When the Mo2B(001) [I4/mcm]/Cu2HgGeS4(001) [I-42m] interface is calculated with r2SCAN+rVV10, the minimum distance across the interface d_min is 2.37 Å and the potential step due to the interface dipole is 0.0262 eV.
We ran r2SCAN+rVV10 on the TiSi2(021) [Cmcm]/Ag2F(01-11) [P-3m1] interface and found that its work of interfacial separation is 1.75 J/m^2, its minimum distance across the interface d_min is 1.70 Å and its work function difference (TiSi2 minus Ag2F) is 0.138 eV.
When the In(110) [I4/mmm]/Nb3Al2C(100) [P4132] interface is calculated with r2SCAN+rVV10, the work of interfacial separation is 2.43 J/m^2, the minimum distance across the interface d_min is 2.31 Å and the work function difference (In minus Nb3Al2C) is 0.0764 eV.
When the Mg(0001) [P63/mmc]/RbSmO2(0001) [R-3m] interface is calculated with r2SCAN+rVV10, the minimum distance across the interface d_min is 3.91 Å and the potential step due to the interface dipole is 2.16 eV.
We ran r2SCAN+rVV10 on Ru(0001) on Li2CO3(001) (zabuyelite structure) and found that its interface distance d_int is 2.55 Å.
When Fm-3m NiSi2(111) on Pm-3m HoRh(110) is calculated with r2SCAN+rVV10, the work of interfacial separation is 3.08 J/m^2, the minimum distance across the interface d_min is 2.31 Å and the work function difference (NiSi2 minus HoRh) is 0.972 eV.
When a bilayer with WSTe on top of PtSe2 is calculated with r2SCAN+rVV10, the adhesion energy is 16.9 meV/Å^2, the vertical distance between the layers is 3.67 Å and the interface dipole barrier is -0.255 eV.
When a β-Al0.25In0.25Ga1.5O3/β-Al0.25In0.5Ga1.25O3 heterostructure grown on β-Al0.25In0.5Ga1.25O3(010) is calculated with a dielectric-dependent hybrid+SOC, the band offset CBM(β-Al0.25In0.5Ga1.25O3) − CBM(β-Al0.25In0.25Ga1.5O3) is -0.186 eV, the calculated band gap of β-Al0.25In0.25Ga1.5O3 is 4.81 eV and the calculated band gap of β-Al0.25In0.5Ga1.25O3 is 4.54 eV.
We ran r2SCAN+rVV10 on the MoSi2(001) [I4/mmm]/MoS2(0001) [P63/mmc] interface (remark: this method failed a lab check: work of separation) and found that its work of interfacial separation is 0.552 J/m^2.
When barium zincate (BaZnO2) (P3121) is calculated with r2SCAN, the ΔE_f is -2.26 eV atom⁻¹.
We ran r2SCAN+rVV10 on the BaZrO3(100) [Pm-3m]/TiO2(100) [P42/mnm] interface and found that its work of interfacial separation is 1.21 J/m^2, its minimum distance across the interface d_min is 1.76 Å and its potential step due to the interface dipole is -1.55 eV.
When the W5Si3(100) [I4/mcm]/MgCN2(01-12) [R-3m] interface is calculated with r2SCAN+rVV10 (remark: this method failed a lab check: work of separation), the work of interfacial separation is 0.924 J/m^2.
When HfTaSe4 (C2/m) is calculated with r2SCAN+rVV10, the shear modulus μ is 28 GPa and the elastic modulus is 69 GPa.
We ran r2SCAN+rVV10 on the CdSnAs2(110) [I-42d]/Ba2SnO4(001) [I4/mmm] interface, lattice match 2 and found that its work of interfacial separation is 0.517 J/m^2, its minimum distance across the interface d_min is 1.97 Å and its potential step due to the interface dipole is 2.22 eV.
We ran r2SCAN+rVV10 on the Ti3AlC(100) [Pm-3m]/LaAlO3(110) [Pm-3m] interface and found that its minimum distance across the interface d_min is 1.88 Å and its potential step due to the interface dipole is 1.47 eV.
We ran r2SCAN+rVV10 on the Cs2S(001) [Pnma]/CaSnO3(10-14) [R-3] interface and found that its work of interfacial separation is 0.799 J/m^2, its minimum distance across the interface d_min is 2.83 Å and its potential step due to the interface dipole is -2.49 eV.
We ran r2SCAN+rVV10 on HfSe2 monolayer supported on Ti2CCl2 and found that its unrelaxed separation energy per unit area is 0.240 J/m^2, its vertical distance between the monolayer and the surface is 3.39 Å, its WF of the contact is 4.63 eV and its vacuum-level shift ΔE_vac upon sheet adsorption is 0.387 eV.
We ran r2SCAN+rVV10 on the YSi2(10-11) [P6/mmm]/GeAsSe(001) [Pnna] interface and found that its minimum distance across the interface d_min is 2.88 Å and its potential step due to the interface dipole is -0.161 eV.
We ran HSE06+SOC on an In0.75Al0.25As0.3125P0.125Sb0.5625/Hg0.3125Mg0.6875S0.125Te0.875 heterostructure grown on MgSe0.1875Te0.8125(110) (remark: this method failed a lab check: barrier for electrons) and found that its band offset CBM(Hg0.3125Mg0.6875S0.125Te0.875) − CBM(In0.75Al0.25As0.3125P0.125Sb0.5625) is 0.519 eV.
We ran r2SCAN+rVV10 with HSE06 band edges on NiAl(110) on top of YF3(010) and found that its Schottky barrier height for electrons is 3.37 eV.
We ran r2SCAN on AlSiP (P3m1) (no spin) and found that its mass per unit volume is 2.33 g/cm³ and its energy of cohesion is 4.35 eV atom⁻¹.
When Au(001) on ZrO2(100) (polar orthorhombic hafnia structure) is calculated with r2SCAN+rVV10 (remark: this method failed a lab check: a work of adhesion's change between two substrates), the work of separation (WoS) is 0.660 J/m^2, the adhesion energy W_ad (capped at twice the metal's surface energy) is 0.664 J/m^2 and the wetting angle θ is 122 °.
When a SiC2N4(100) [Pn-3m]/CdTe(100) [F-43m] junction, lattice match 2 is calculated with r2SCAN+rVV10 with HSE06 band edges, the band offset VBM(SiC2N4) − VBM(CdTe) is -1.69 eV and the band offset CBM(SiC2N4) − CBM(CdTe) is 2.58 eV.
When WSSe monolayer (Se side down) supported on Fe(100) is calculated with r2SCAN+rVV10, the unrelaxed separation energy per unit area is 0.949 J/m^2, the vertical distance between the monolayer and the surface is 2.51 Å, the WF of the contact is 3.84 eV and the vacuum-level shift ΔE_vac upon sheet adsorption is 0.815 eV.
When a bilayer with GaS on top of Mo0.75W0.25Se2 is calculated with r2SCAN+rVV10 with HSE06 band edges, the band offset CBM(GaS) − CBM(Mo0.75W0.25Se2) is 0.236 eV.
When a SrZn2P2(0001) [P-3m1]/Cs2TeCl6(111) [Fm-3m] junction is calculated with r2SCAN+rVV10 with HSE06 band edges, the band offset VBM(SrZn2P2) − VBM(Cs2TeCl6) is 2.37 eV and the band offset CBM(SrZn2P2) − CBM(Cs2TeCl6) is 0.628 eV.
We ran r2SCAN+rVV10 with HSE06 band edges on a LiBr(110) [Fm-3m]/KPrTe2(10-14) [R-3m] junction (remark: 4f levels left out) and found that its band offset VBM(LiBr) − VBM(KPrTe2) is -2.57 eV and its band offset CBM(LiBr) − CBM(KPrTe2) is 1.96 eV.
When P4/nmm SnO(001) on I-42d CuInS2(110) is calculated with r2SCAN+rVV10 with HSE06 band edges, the band offset VBM(SnO) − VBM(CuInS2) is 0.446 eV and the band offset CBM(SnO) − CBM(CuInS2) is -0.500 eV.
We ran r2SCAN+rVV10 with HSE06 band edges on a ZnSe(111)A [F-43m]/La2O2Te(101) [I4/mmm] junction, lattice match 3 and found that its band offset VBM(ZnSe) − VBM(La2O2Te) is -0.391 eV and its band offset CBM(ZnSe) − CBM(La2O2Te) is -0.667 eV.
When P63/mmc Os(0001) on P-4m2 AlInAs2(100) [zincblende (110)] is calculated with r2SCAN+rVV10, the minimum distance across the interface d_min is 2.38 Å and the potential step due to the interface dipole is 1.20 eV.
When Cmcm Ta3N5(110) on I41/amd SrCu2O2(100) is calculated with r2SCAN+rVV10 with HSE06 band edges, the band offset VBM(Ta3N5) − VBM(SrCu2O2) is -0.338 eV and the band offset CBM(Ta3N5) − CBM(SrCu2O2) is -1.20 eV.
We ran r2SCAN on a Ti contact to CdSe(0001) and found that its interface energy per unit area is -0.971 J/m^2.